Calculated properties

U2PaS6 in Immm, no. 71 was studied in r²SCAN, where its ħω_p equals 0.99 eV, its Fermi velocity v_F (rms) equals 1.71 ×10⁵ m/s, its interconnect figure of merit ρλ equals 85.8 ×10⁻¹⁶ Ω m², its ħω_p,min equals 0.27 eV, its largest principal plasma frequency equals 1.68 eV and its ρ_0λ along the best axis equals 30.2 ×10⁻¹⁶ Ω m².